Formula & Symmetry & Method & Resistivity times mean free path along worst axis [×10⁻¹⁶ Ω m²] \\
\hline
Ca$_{2}$Ag & #62 & DFT (r2SCAN) & 20.7 \\